* LaLu3N2Se2F2 in Cm, -1% biaxial strain in the (010) plane: MS-B86bl calculated VBM–CBM gap 1.97 eV
* molybdenum aluminum boride (MoAlB4) in P6/mmm: OFR2 calculated VBM–CBM gap 0.00 eV
* TaIr intermetallic in Pnma: HSE12s+SOC calculated VBM–CBM gap 0.00 eV
* alpha-Ti in P63/mmc, +1.5% biaxial strain in the (10-10) plane: r2SCAN calculated VBM–CBM gap 0.00 eV [observed: unstrained Ti (P63/mmc): band gap 0 eV (a metal, no gap)]
* CdPbF6 in R-3, -1.5% biaxial strain in the (0001) plane: HSE06 (remark: doubtful: it relaxed to a cell whose proportions differ from the given one's by over 8%) calculated VBM–CBM gap 4.31 eV
* CsF6GeLi in P312, biaxially strained by -1.5% in the (0001) plane: HISS calculated VBM–CBM gap 9.66 eV
* Ag2O6PTa in P-1: GW (G0W0@r2SCAN) calculated VBM–CBM gap 4.08 eV
* C2SiZr in P3m1: HSE06 calculated VBM–CBM gap 1.47 eV